First-principles data

Task: estimate the DFT (PBEsol) result for Ca3 O12 Sr1 Zr4 [P4̄2m].
Answer: volume 13 Å^3/atom

Q: What does DFT (r2SCAN) give for Nb2V3Al [R-3m]?
A: The volume is 15 Å^3/atom.

Q: What does HSE06+D3 give for F2 Nb1 S2 [P1̄]?
A: The volume is 17 Å^3/atom.

Task: estimate the DFT (r2SCAN) result for Ga5 N1 P4 [I4̄].
Answer: volume 18 Å^3/atom

Task: estimate the DFT (PBEsol) result for Au7 Cu2 [P6̄2m].
Answer: volume 16 Å^3/atom

Q: What does rev-vdW-DF2 give for Ta2Te8ICl [P1]?
A: The volume is 31 Å^3/atom.

Task: estimate the DFT (r2SCAN) result for As1 Co2 Ga1 Nb2 [I4̄2d].
Answer: volume 15 Å^3/atom

Task: estimate the PET-OMat-S (machine-learned potential) result for Cu1 Dy1 Sn1 [P6₃mc].
Answer: volume 22 Å^3/atom

Task: estimate the r²SCAN+rVV10 result for Co3 Ge4 Nb1 Ni1 W3 [Pm].
Answer: volume 13 Å^3/atom

Task: estimate the rev-vdW-DF2 result for Al1 Cu1 Te2 [P3m1].
Answer: volume 28 Å^3/atom

Task: estimate the DFT (PBEsol) result for LiAg3Cu2P2S8 [C2].
Answer: volume 19 Å^3/atom

Task: estimate the DFT (PBEsol) result for Ce1 O1 [Fm3̄m].
Answer: volume 15 Å^3/atom